Computed values

formula, space group, system, functional, remark, result
gas-phase reaction Mo(OEt)6 → Mo(OEt)5 + OEt, -, -, ωB97M(2)//PBE0-D3(BJ), not checked against measurements, bond dissociation enthalpy at 298 K 237.2 kJ/mol
gas-phase ion-pair formation e⁻ + Ru(allyl)Cl(CO)2 → Ru(allyl)(CO)2⁺ + Cl⁻ + e⁻, -, -, ωB97M-V//ωB97X-D3(BJ), not checked against measurements, thermochemical threshold energy at 0 K 6.72 eV
Au, Fm-3m, "free-standing 1.47 nm diameter [111] nanowire, 69 atoms per repeat, 300 K, current along the wire", PBEsol on rescaled r2SCAN geometries, not checked against measurements; the k-mesh may miscount a channel, ballistic conductance 13.1 G₀; ballistic conductance per cross-sectional area 0.612 ×10¹⁵ S/m²; ratio to the bulk's ballistic conductance per area 0.715; ratio to the bulk's conductivity (at the same constant relaxation time) 0.421
amorphous silicon oxycarbide with 9% C and no H (modelled as Si42C10O64), -, "reaction Si-C + HF → Si-F + H-C of one molecule with one Si-C bond, at one 2.05 Å bond picked for a low transition state, with the attacked Si bonded to 2 O and 2 C, and the leaving C to 4 Si at angles of 100°, 101° and 113° to the bond", rev-vdW-DF2 on r2SCAN+rVV10 geometries, "barely checked against measurements; the glass is a bond-switching model; probably about 0.2 eV too low, to judge by coupled cluster on molecules", transition-state energy (relative to the free gas and the empty glass) 0.89 eV; activation barrier (from the molecule's lowest state beside the bond) 1.26 eV
F on O's site in amorphous In-Ga-Zn oxide (In:Ga:Zn = 2:1:3), -, "at an O site originally bonded to Ga at 1.87 Å, Zn at 1.97 Å, Zn at 2.02 Å, Zn at 2.20 Å", DD-PBE0, a learned potential made the glass; not checked against measurements; one site in one model; includes a lasting rearrangement of the glass, transition level below conduction band (+1/-1) -0.43 eV
Al(CH3)Br2 adsorbed on Al3Sc(111) exposing both Al and Sc atoms, -, -, detailed balance with unit sticking on RPBE//rev-vdW-DF2, "the same calculation in rev-vdW-DF2 missed its lab check on binding energies; some starts fell apart, so it may be short-lived", log10 of the desorption rate constant in s⁻¹ (200 °C) 7.6; log10 of the desorption rate constant in s⁻¹ (300 °C) 9.2; log10 of the desorption rate constant in s⁻¹ (400 °C) 10.3
zinc-blende Si0.5Ge0.5, "F-43m, cubic", "Co_i, an ordered alloy, in its lowest form at each charge", hybrid DFT (HSE06), the spin is unsure; not checked against measurements, transition level above the valence band top at a hydrostatic volume change of -1.5% (+1/0) 1.021 eV; transition level above the valence band top at a hydrostatic volume change of +1.5% (+1/0) 1.027 eV; transition level above the valence band top at -1% strain under uniaxial stress along [110] (+1/0) 0.947 eV; transition level above the valence band top at +1% strain under uniaxial stress along [110] (+1/0) 0.976 eV
gaseous SbI2, -, name: antimony diiodide, ωB97M-V//ωB97X-D3(BJ), not checked against measurements, vertical ionization energy 7.89 eV; adiabatic ionization energy 7.89 eV